We ran r2SCAN on Bi substituting for Fe in L10 NiFe [P4/mmm] (1 in 16) and found that its density of states within about 0.4 eV of the Fermi level is 0.614 states/eV per atom, its spin polarisation near the Fermi level is -53.83 %, its net spin moment of the cell is 53.87 μB and its largest spin moment on one atom is 3.089 μB.
When the (001) Ti3Cr2N5 surface [Immm, orthorhombic] (14.6 Å film) is calculated with PBEsol, the work function is 3.4 eV.
When the (110) surface of Nb8Ir [I4/mmm] (20.5 Å film) is calculated with PBEsol, the surface energy is 2.6 J/m2.
We ran MACE-MPA-0 (machine-learned potential) on Bi_Zr in monoclinic ZrO2 (1 in 16) and found that its substitution energy is 7.2 eV.
We ran SG4 on neutral V_Cu in ZrCuAl2 [P4/mmm, tetragonal] (32-atom cell) and found that its density of states within about 0.4 eV of the Fermi level is 0.434 states/eV per atom.
When CuAu3In5Sn3 [Cm, monoclinic] is calculated with PBEsol, the density of states within about 0.4 eV of the Fermi level is 0.337 states/eV per atom and the energy of mixing from Au4In5Sn3 and Cu4In5Sn3 in the I-42m structure is 4.447 meV/atom.
When Cu4Zn2SiGeS8 [Amm2, orthorhombic] is calculated with r2SCAN, the mean electron mass is 0.25 m_e.
When the (001) Zr3Au2Zn4 surface [C2/m, monoclinic] (21.0 Å film) is calculated with r2SCAN, the surface energy is 1.4 J/m2.
When the (100) surface of BaAu2Sn2 [P4/nmm] (7.1 Å film) is calculated with r2SCAN, the mean distance to the nearest neighbour is 2.925 Å, the distance between the film's outermost nuclei is 5.214 Å and the shortest distance between two atoms is 2.722 Å.
We ran BEEF-vdW on Ti2RhPtCu2Al2 [P-4m2] and found that its density of states within about 0.4 eV of the Fermi level is 0.569 states/eV per atom.
We ran DD-r2SCANH on neutral V_Se (site 1 of 2) in ordered ZnS0.25Se0.75 [I-42m, tetragonal] (32-atom cell) and found that its calculated widest gap near the Fermi level is 2.755 eV and its calculated gap between filled and empty levels is 2.755 eV.
We ran PBEsol on the (100) Sr2Sb surface [I4/mmm, tetragonal] (4.9 Å film) and found that its electron affinity is 2.2 eV.
When neutral V_Br in Sb4O5Br2 [P21/c, monoclinic] (44-atom cell, from the pure elements) is calculated with PET-OMat-S (machine-learned potential), the defect formation energy is 1.7 eV.
When NpOS [P4/nmm, tetragonal] is calculated with PBEsol+U (remark: doubtful), the density of states within about 0.4 eV of the Fermi level is 0.792 states/eV per atom and the spin polarisation near the Fermi level is 82.30 %.
When a slab model of the (110) surface of MnFe2PdNi2 (about 7 Å thick, with Pt for the outermost Mn) is calculated with r2SCAN, the calculated band gap is 0.0 eV.
We ran HSE06 on the (010) Mg2CdHgSe4 surface [Cm, monoclinic] (6.4 Å film) and found that its surface energy is 0.4 J/m2.
We ran HISS on the (100) TiVO4 surface [Pmma, orthorhombic] (7.6 Å film) and found that its calculated band gap is 0.0 eV.
We ran MACE-MPA-0 (machine-learned potential) on In4La2PtLi [Pm, monoclinic] and found that its volume is 24 Å³/atom.
We ran r2SCAN on RuRh2NiAl4 [Amm2] and found that its density of states within about 0.4 eV of the Fermi level is 0.295 states/eV per atom.
We ran rev-vdW-DF2 on an isolated sheet of Sc2S3 [P-3m1, trigonal] (3 layers) and found that its ionization energy is 7.0 eV.
We ran HSEsol on neutral Zn_Ge (site 1 of 2) in Zn3In2Ge3N8 [Cmm2, orthorhombic] (32-atom cell) and found that its density of states within about 0.4 eV of the Fermi level is 0.177 states/eV per atom.
When the (100) LaS2 surface [Pnma, orthorhombic] (4.0 Å film) is calculated with MACE-MPA-0 (machine-learned potential), the surface energy is 0.4 J/m2.
When Nb_Hf in CaHfIr [P4/nmm, tetragonal] (1 in 8) is calculated with HSE06, the density of states within about 0.4 eV of the Fermi level is 0.732 states/eV per atom.
When Hf3Ag [Pm-3n, cubic] is calculated with PBEsol, the energy of formation is 0.0 eV/atom.